First-principles data

the aqueous cleavage of the Si-Br bond of Si(SiH3)3-Br (a cluster model of silicon after a halogen's etch) by F⁻, 4 further explicit waters, etchant at 1 mol/L, associative path; B3LYP-D4/C-PCM (remark: this method missed its lab check; rough, as its top isn't a saddle); Gibbs free energy at 25 °C of the upper point relative to the lower point (points taken from the ωB97M-V barrier) 36.4 kJ/mol
reaction of water with Si(OH)<sub>3</sub>–CH<sub>2</sub>SiH<sub>3</sub> (model compound for SiC or SiCO) that cleaves the Si–C linkage in aqueous solution, neat H₂O, associative path, 6 added explicit H₂O; B3LYP-D4/C-PCM (remark: this method missed its lab check); Gibbs free energy at 25 °C of the upper point relative to the lower point (points taken from the ωB97M-V barrier) 182.6 kJ/mol
Si-N cleavage reaction in the SiN_x wet etch by aqueous H<sub>3</sub>PO<sub>4</sub> (model cluster Si(OH)<sub>3</sub>-NHSi(NH<sub>2</sub>)<sub>3</sub>), associative attack at 1 molar etchant, with 3 more water molecules included explicitly; B3LYP-D4/C-PCM (remark: this method missed its lab check; ωB97M-V's Si-N barriers are far below those from measured etch rates); Gibbs free energy at 25 °C of the upper point relative to the lower point (points taken from the ωB97M-V barrier) 66.4 kJ/mol
oxidative reaction of CH3C(O)OOH with the Si–H bond of SiH(SiH<sub>3</sub>)(OH)–H (a molecular model of silicon) in aqueous medium, extra explicit H2O: 3, etchant: 1 mol/L, reaction type: multistep oxidation; B3LYP-D4/C-PCM (remark: this method missed its lab check); Gibbs free energy at 25 °C of the upper point relative to the lower point (points taken from the ωB97M-V barrier) 81.3 kJ/mol
NH<sub>3</sub>-aided Si-O hydrolysis step of Si(OH)<sub>2</sub>-O within the SiO<sub>2</sub>-model ring Si(OH)<sub>2</sub>O(SiH<sub>2</sub>O)<sub>4</sub>, in water, associative attack at 1 molar etchant, with 3 more water molecules included explicitly; B3LYP-D4/C-PCM (remark: this method missed its lab check); Gibbs free energy at 25 °C of the upper point relative to the lower point (points taken from the ωB97M-V barrier) 58.1 kJ/mol
Si-Si cleavage step in aqueous HF<sub>2</sub>⁻ etching of the silicon beneath the native oxide (modeled with the Si(OSiH<sub>3</sub>)(SiH<sub>3</sub>)<sub>2</sub>-SiH<sub>3</sub> cluster), associative attack at 1 molar etchant, with 3 more water molecules included explicitly; B3LYP-D4/C-PCM (remark: this method missed its lab check); Gibbs free energy at 25 °C of the upper point relative to the lower point (points taken from the ωB97M-V barrier) 102.9 kJ/mol
the aqueous cleavage of the Si-N bond of SiF3-NHSiF3 (a cluster model of silicon nitride) by HF, 3 further explicit waters, etchant at 1 mol/L, associative path; B3LYP-D4/C-PCM (remark: this method missed its lab check; ωB97M-V's Si-N barriers are far below those from measured etch rates); Gibbs free energy at 25 °C of the upper point relative to the lower point (points taken from the ωB97M-V barrier) 34.4 kJ/mol
aqueous cleavage of the Si-Si bond of SiF-Si at a corner of a ten-atom cage cut from silicon and capped with H, as on a (111) face (a cluster model of silicon) by HF with H3O⁺, associative route in 1 M pre-associated etchant with 3 extra explicit solvent waters; B3LYP-D4/C-PCM (remark: this method missed its lab check); Gibbs free energy at 25 °C of the upper point relative to the lower point (points taken from the ωB97M-V barrier) 148.0 kJ/mol
H<sub>2</sub>O<sub>2</sub>-induced Ge–Ge bond oxidation in a GeH<sub>2</sub>(GeH<sub>3</sub>)-GeH<sub>3</sub> cluster modeling elemental Ge under aqueous conditions, no further explicit waters, etchant at 1 mol/L, one-step oxidation; B3LYP-D4/C-PCM (remark: this method missed its lab check; a closed shell was kept, though an open one is lower; B3LYP-D4 and ωB97M-V disagree, so the saddle may be misplaced; ωB97M-V's barriers for Ge and SiGe are far above those from measured etch rates); Gibbs free energy at 25 °C of the upper point relative to the lower point (points taken from the ωB97M-V barrier) 143.2 kJ/mol
water-induced Si–C bond rupture in a low-κ organosilicate modeled as a SiF<sub>3</sub>-CH<sub>3</sub> cluster in aqueous solution, neat H₂O, associative path, 6 added explicit H₂O; B3LYP-D4/C-PCM (remark: this method missed its lab check); Gibbs free energy at 25 °C of the upper point relative to the lower point (points taken from the ωB97M-V barrier) 144.9 kJ/mol
aqueous In-O scission with OH⁻ as the etching species (InF<sub>2</sub>(H<sub>2</sub>O)-OIn(OH)<sub>2</sub>(H<sub>2</sub>O) cluster for In<sub>2</sub>O<sub>3</sub>), microsolvated by 3 additional H2O, c(etchant) = 1 mol/L, bond hydrolysis; B3LYP-D4/C-PCM (remark: this method missed its lab check; the metal has fewer neighbors than in many solids, so may react far more easily than its film; the metal may hold too few waters; ωB97M-V's barriers on metals are below measured ones; forms with a further bridge, which can be much lower, were left out); Gibbs free energy at 25 °C of the upper point relative to the lower point (points taken from the ωB97M-V barrier) 31.3 kJ/mol
Si-C bond oxidation of Si(OH)<sub>2</sub>F-CH<sub>2</sub>SiH<sub>3</sub> (cluster model for SiC or SiCO) by aqueous H<sub>2</sub>O<sub>2</sub>/F⁻, 3 extra explicit H2O, preassociated etchant at 1 mol/L, multistep oxidation; B3LYP-D4/C-PCM (remark: this method missed its lab check); Gibbs free energy at 25 °C of the upper point relative to the lower point (points taken from the ωB97M-V barrier) 123.3 kJ/mol
oxidation of the Ge–Ge bond in the germanium cluster model Ge(OH)<sub>3</sub>–GeH<sub>3</sub> by ClO⁻ in aqueous solution, extra explicit H2O: 3, etchant: 1 mol/L, mechanism: one-step oxidation; B3LYP-D4/C-PCM (remark: this method missed its lab check; only the oxidant's O transfer was searched, and its Cl transfer may be much faster; ωB97M-V's barriers for Ge and SiGe are far above those from measured etch rates); Gibbs free energy at 25 °C of the upper point relative to the lower point (points taken from the ωB97M-V barrier) 63.6 kJ/mol
aqueous cleavage of the Si-N bond of Si(OPO(OH)2)(OH)2-NHSiH3 (a cluster model of nitride in phosphoric acid) by F⁻ with NH4⁺, associative route in 1 M pre-associated etchant with 3 extra explicit solvent waters; B3LYP-D4/C-PCM (remark: this method missed its lab check; a deeper minimum may come first, from which it would be higher; ωB97M-V's Si-N barriers are far below those from measured etch rates); Gibbs free energy at 25 °C of the upper point relative to the lower point (points taken from the ωB97M-V barrier) 41.6 kJ/mol